HSE06 predicts that Ru on Zn's site in wurtzite ZnO (space group P63mc) (charge +1, spin 5/2, about C3v symmetry, nucleus: Zn with 4 O at 1.95 to 2.02 Å, 3.29 Å from the atom with the most spin, mean of 3 alike) (remark: the isotropic part lacks core polarization) has an isotropic hyperfine coupling constant of ⁶⁷Zn of 0.26 MHz and a ⁶⁷Zn anisotropic hyperfine constant b (A∥ = a + 2b) of 0.19 MHz.
r2SCAN on HSE06 geometries gives the lithium–nitrogen complex (Li_Zn–N_O) in monoclinic IGZO (InGaZnO4) (space group #10) (Ga and Zn ordered in rows, charge -1, spin 1/2, on the O site with 2 Ga and 2 Zn at a mean 2.03 Å, about Cs symmetry, nucleus: Zn with 1 N at 1.96 Å and 3 O at 1.98 to 2.05 Å, 1.96 Å from the atom with the most spin) (remark: the isotropic part lacks core polarization) an isotropic hyperfine coupling constant of ⁶⁷Zn of -29.8 MHz and a ⁶⁷Zn anisotropic hyperfine constant b (A∥ = a + 2b) of -1.56 MHz.